According to HISS, Ag$_{2}$CdSiSeTe$_{3}$ [Cm, no. 8] (ε$_{biax}$ = -3.6% in the (100) plane, all other strains zero) (remark: without LO-TO splitting) has a highest Γ-point phonon frequency of 432 cm-1.

According to PET-OMAD-S (machine-learned potential), SiSn [P6$_{3}$mc, no. 186] (ε$_{biax}$ = +2% in the (0001) plane, all other strains zero) (remark: without LO-TO splitting) has a highest Γ-point phonon frequency of 328 cm-1.

According to r²SCAN, indium tin oxide (In$_{4}$SnO$_{8}$) [C2/m, no. 12] (remark: without LO-TO splitting) has a highest Γ-point phonon frequency of 715 cm-1.

At the PET-OMAD-S (machine-learned potential) level, the Ca-Pt-Zn compound Ca$_{3}$Pt$_{4}$Zn [I4/mmm, no. 139] (remark: without LO-TO splitting) shows a highest Γ-point phonon frequency of 271 cm-1.